Computed values

At the PBEsol level, Ga5N4As in I-4m2, tetragonal shows a softest optical mode frequency at q = 0 (negative if unstable) of 69.46 cm⁻¹.
At the PBEsol level, B2NP in Pmn21 (-2.25% uniaxial strain along [010]) shows a softest optical mode frequency at q = 0 (negative if unstable) of 205.6 cm⁻¹, a directionally averaged lattice thermal conductivity κ_L at room temperature of 80.95 W/(m·K) and a lattice thermal conductivity (κ_xx + κ_yy + κ_zz)/3 at room temperature with one isotope per element of 85.68 W/(m·K).
According to r2SCAN, Pb2MgSSe2 in Imm2 (on the lattice of Pb2CdSSe2) has a softest optical mode frequency at q = 0 (negative if unstable) of -58.44 cm⁻¹.
At the r2SCAN level, gold cobalt selenide (AuCoSe2) in P63/mmc, hexagonal (on the lattice of AuCoS2) shows a softest optical mode frequency at q = 0 (negative if unstable) of -29.57 cm⁻¹.
According to PBEsol, zirconium nickel oxide (Zr3NiO) in Cmcm, orthorhombic (+2% biaxial strain in the (001) plane) has a softest optical mode frequency at q = 0 (negative if unstable) of 85.34 cm⁻¹.
At the MACE-MPA-0 (machine-learned potential) level, Sc2NiAl intermetallic in P4/mmm, tetragonal (on the lattice of Sc2NiIn) shows a softest optical mode frequency at q = 0 (negative if unstable) of 105.3 cm⁻¹.
According to PBEsol, wurtzite indium phosphide in P63mc, hexagonal (+4.5% shear strain between [11-20] and [0001]) has a softest optical mode frequency at q = 0 (negative if unstable) of 50.01 cm⁻¹.
At the PBEsol level, In6P3AsSb2 in P3m1, trigonal (-1% uniaxial strain along [1-100]) shows a softest optical mode frequency at q = 0 (negative if unstable) of 24.26 cm⁻¹.
At the r2SCAN level, InAl3PAs3 in Pmm2 (at 8 GPa) shows a softest optical mode frequency at q = 0 (negative if unstable) of 51.53 cm⁻¹, a mean clamped-ion dielectric constant of 8.367 and an isotropically averaged refractive index n(λ → ∞) of 2.893.
According to PET-OMat-S (machine-learned potential), Al5N2P2As in R3m (-3% uniaxial strain along [1-100], other dimensions held) has a softest optical mode frequency at q = 0 (negative if unstable) of 44.38 cm⁻¹.
At the PBEsol level, high-temperature hexagonal barium aluminate (+3% uniaxial strain along [0001]) shows a softest optical mode frequency at q = 0 (negative if unstable) of 58.70 cm⁻¹.
At the PBEsol+D4 level, ordered Mg0.75Hg0.25S in P-43m, cubic (+3% biaxial strain in the (110) plane, other dimensions held) shows a softest optical mode frequency at q = 0 (negative if unstable) of 57.80 cm⁻¹, a mean clamped-ion dielectric constant of 5.180 and an isotropically averaged refractive index n(λ → ∞) of 2.276.
At the r2SCAN level, cubic tetranickel nitride (-2.4% biaxial strain in the (001) plane) (remark: doubtful) shows a softest optical mode frequency at q = 0 (negative if unstable) of 61.08 cm⁻¹.
At the r2SCAN level, CdZn3Se2Te2 in Pm, monoclinic (-3.6% biaxial strain in the (010) plane, other dimensions held) shows a softest optical mode frequency at q = 0 (negative if unstable) of 33.29 cm⁻¹.
At the HISS level, Sc3Ir2Ga intermetallic in P4/mmm, tetragonal shows a softest optical mode frequency at q = 0 (negative if unstable) of 93.67 cm⁻¹.
At the PBEsol level, InAlTe3 in P21/m (on the lattice of BiAlTe3) shows a softest optical mode frequency at q = 0 (negative if unstable) of 22.62 cm⁻¹.
At the SevenNet-l3i5 (machine-learned potential) level, Cu2Ag3 intermetallic in Immm, orthorhombic (on the lattice of Au2Ag3) shows a softest optical mode frequency at q = 0 (negative if unstable) of 33.20 cm⁻¹.
According to r2SCAN, ordered AlAs0.4Sb0.6 in R-3m, rhombohedral has a softest optical mode frequency at q = 0 (negative if unstable) of 46.07 cm⁻¹.
According to r2SCAN, Ag2HgGeS2Te2 in C2, monoclinic (-4.5% uniaxial strain along [010]) has a softest optical mode frequency at q = 0 (negative if unstable) of 23.45 cm⁻¹.
According to PBEsol, iridium bismuth telluride (IrBiTe) in Pca21, orthorhombic has a softest optical mode frequency at q = 0 (negative if unstable) of 72.95 cm⁻¹, a directionally averaged lattice thermal conductivity κ_L at room temperature of 11.90 W/(m·K) and a lattice thermal conductivity (κ_xx + κ_yy + κ_zz)/3 at room temperature with one isotope per element of 12.02 W/(m·K).
According to PBEsol, barium indium oxide (Ba3In4O9) in R-3, rhombohedral has a softest optical mode frequency at q = 0 (negative if unstable) of -107.4 cm⁻¹, a mean clamped-ion dielectric constant of 4.830, an isotropically averaged refractive index n(λ → ∞) of 2.198 and a linear birefringence (e-ray index minus o-ray index) of 0.047.
According to r2SCAN, ZrPtPd2 intermetallic in P4/mmm, tetragonal has a softest optical mode frequency at q = 0 (negative if unstable) of 125.9 cm⁻¹.
At the PBEsol level, potassium cadmium aluminum sulfide (KCd2AlS4) in I-42m, tetragonal shows a softest optical mode frequency at q = 0 (negative if unstable) of 54.62 cm⁻¹, a mean clamped-ion dielectric constant of 5.532 and an isotropically averaged refractive index n(λ → ∞) of 2.352.
According to PBEsol, PtCu2Al in Pmm2 has a softest optical mode frequency at q = 0 (negative if unstable) of 99.95 cm⁻¹, an electron-phonon coupling strength λ of 0.250 and an electron mean free path at room temperature of 15.75 nm.
At the LDA level, AgIn3P2Se2 in P-4m2, tetragonal shows a softest optical mode frequency at q = 0 (negative if unstable) of 24.86 cm⁻¹.
According to MACE-MPA-0+D3(BJ) (machine-learned potential), ScBrI2 in C2/m, monoclinic (at 1.5 GPa) has a softest optical mode frequency at q = 0 (negative if unstable) of 39.51 cm⁻¹.
At the PET-OMat-S (machine-learned potential) level, aluminum carbide (Al2C) in P-3m1, trigonal (on the lattice of Al2B) shows a softest optical mode frequency at q = 0 (negative if unstable) of -303.6 cm⁻¹.
At the MACE-MPA-0+D3(BJ) (machine-learned potential) level, AsSCl in P21/m, monoclinic shows a softest optical mode frequency at q = 0 (negative if unstable) of -74.28 cm⁻¹.
In the lab, unstrained BaTiO3 (P4mm) shows an electronic permittivity of 5.4. At the r2SCAN level, BaTiO3 in Amm2 (+4.5% shear strain between [010] and [001]) (remark: doubtful: the cell may not be fully relaxed) shows a softest optical mode frequency at q = 0 (negative if unstable) of -92.50 cm⁻¹ and a mean clamped-ion dielectric constant of 5.365.
According to r2SCAN, Sc2Mg intermetallic in Cmcm, orthorhombic has a softest optical mode frequency at q = 0 (negative if unstable) of 78.24 cm⁻¹.
According to PBEsol, Cu5Sn intermetallic in C2, monoclinic has a softest optical mode frequency at q = 0 (negative if unstable) of 79.45 cm⁻¹.
According to PBEsol, Ge2SnS2Te in P3m1, trigonal (remark: doubtful: it relaxed to a cell whose proportions differ from the given one's by over 8%) has a softest optical mode frequency at q = 0 (negative if unstable) of 45.30 cm⁻¹.